First-principles data

When intermetallic LiCo3Rh4 (space group #123) (double counting: fixed, kelvin: 600) is calculated with PBEsol+DMFT at 600 K with a fixed double counting, paramagnetic, the DMFT spectral gap in the paramagnetic state is 0.0 eV, the mass renormalisation factor within DMFT is 3.4, the electronic specific heat coefficient γ per formula unit from dynamical mean-field theory is 280.7 mJ/(mol K²), the largest long-lived local moment along one axis in paramagnetic DMFT is 1.7 μ_B and the maximum DMFT instantaneous local moment √⟨m_z²⟩ is 1.99 μ_B.

When the sodium thallium chloride NaTlCl2 (space group #166) is calculated with HSE06, the calculated lowest direct bandgap is 4.56 eV.

When intermetallic Nb7Cu6 (space group #166) is calculated with r2SCAN, the density is 8.80 g/cm3, the energy above the convex hull of competing phases is 31 meV/atom, the atomisation energy per atom is 5.24 eV atom⁻¹ and the density of states at the Fermi energy is 0.80 per eV per atom.

When double perovskite Cs2KInF6 is calculated with r2SCAN, the net magnetic moment μ is 0.0 μ_B/atom.

We ran r²SCAN+U+rVV10 on the beryllium chromium fluoride Be2CrF6 (space group #14) (remark: the magnetic order is undecided) and found that its net magnetic moment μ is 0.4 μ_B/atom.

When Pb2As2O7 (space group #5) is calculated with HSE06, the calculated bandgap energy is 3.6 eV.

We ran r2SCAN on the strontium scandium osmium oxide Sr2ScOsO6 (space group #14) and found that its exothermicity of the CO2 uptake reaction is 1.28 eV per molecule and its first-step gravimetric CO2 capacity is 11.6 %.

We ran PBE on the manganese platinum nitride MnPt2N (space group #139) and found that its V/N is 13 Å^3/atom.

When tetragonal Ba2YCu3O6 is calculated with r2SCAN, the net magnetic moment μ is 0.0 μ_B/atom.

When La2CSe (space group #166) is calculated with PBE, the formation energy per atom is -1.0 eV atom⁻¹.

We ran r2SCAN on intermetallic Fe7Ga (space group #225) and found that its formation energy per atom is 0.0 eV atom⁻¹.

We ran r2SCAN on Ni12Si5 (space group I4/m) and found that its net magnetic moment μ is 0.0 μ_B/atom.

We ran r²SCAN+U fit to orders on Ra2MnCl6 (space group R-3) (transition: Néel) and found that its Curie-Weiss temperature from energy mapping is -6 K.

When MgH5S3O11F3 (space group #1) is calculated with r2SCAN, the ε_elec from r2SCAN is 2.08.

When the lithium rhodium oxide Li3RhO3 (space group #163) is calculated with r2SCAN, the formation energy per atom is -1.6 eV atom⁻¹.

When LaBC5 (space group #119) is calculated with r2SCAN, the net magnetic moment μ is 0.0 μ_B/atom.